Compound; Symmetry; Method; Result
rhombohedral Al2Tl2Cd2Ti9C5; R3m; r2SCAN; "theoretical density 6.55 g cm⁻³; E_compound − E_competing phases 36 meV per atom; atomization energy per atom 5.35 eV per atom; density of states at the Fermi energy 0.38 per eV per atom"
trigonal TcWTaC2N; P3m1; r2SCAN; "theoretical density 13.34 g cm⁻³; E_compound − E_competing phases 145 meV per atom; atomization energy per atom 7.42 eV per atom; density of states at the Fermi energy 0.21 per eV per atom"
cubic InNbCo2; Fm-3m; r2SCAN; "theoretical density 9.34 g cm⁻³; E_compound − E_competing phases -48 meV per atom; atomization energy per atom 4.70 eV per atom; density of states at the Fermi energy 0.21 per eV per atom"
rhombohedral Ta2Pb3SeS3; R3m; vdW-DF3-opt2; "theoretical density 9.19 g cm⁻³; E_compound − E_competing phases 25 meV per atom; density of states at the Fermi energy 0.37 per eV per atom"